Computed values

- tetragonal Ni3ZnAl2 [P4/mmm]: DFT (PBEsol) formation enthalpy -0.5 eV/atom
- orthorhombic Ti3Ni [Cmcm]: HSE06 hybrid DFT (remark: doubtful: it includes the strain energy of another functional's geometry) formation enthalpy -0.1 eV/atom
- Cs4BeAs2 [R-3m]: DFT (PBEsol) formation enthalpy -0.4 eV/atom
- Pt8In [I4/mmm]: AM05 (remark: doubtful: it includes the strain energy of another functional's geometry) formation enthalpy -0.2 eV/atom
- Al2InGaSe2S2 [Cm]: rev-vdW-DF2 formation enthalpy -0.7 eV/atom
- tetragonal AgInSn2 [P4/mmm]: r2SCAN+SOC formation enthalpy 0.1 eV/atom
- orthorhombic Ca3MnCo2Ru3P6 [F222]: DFT (PBEsol) formation enthalpy -0.9 eV/atom
- monoclinic Ti2Zr2Se7Te [Pm]: rev-vdW-DF2 formation enthalpy -1.2 eV/atom